Computed values

Q: What does r2SCAN+U give for Ba3CrO5 in I4/mcm, No. 140?
A: The net magnetic moment μ is 0.00 μ_B/atom.

Task: estimate the r2SCAN+rVV10 result for Ga3AlSe4 in P63mc, No. 186.
Answer: net magnetic moment μ 0.00 μ_B/atom

Q: What does r2SCAN give for Ag3Au5 in Cmmm, No. 65?
A: The net magnetic moment μ is 0.00 μ_B/atom.

Task: estimate the r2SCAN result for BaCaCoN2 in P4/nmm, No. 129.
Answer: net magnetic moment μ 0.00 μ_B/atom

Q: What does r2SCAN+rVV10 give for Th2Cu2Sn in P4/mbm, No. 127?
A: The net magnetic moment μ is 0.00 μ_B/atom.

Task: estimate the r2SCAN+rVV10 result for Sr2ZnN2 in I4/mmm, No. 139.
Answer: net magnetic moment μ 0.00 μ_B/atom

Task: estimate the r2SCAN result for MgZr3Zn4 in I4/mmm, No. 139.
Answer: net magnetic moment μ 0.00 μ_B/atom

Task: estimate the HSE06 result for TiV2O4 in C2/m, No. 12.
Answer: net magnetic moment μ 0.00 μ_B/atom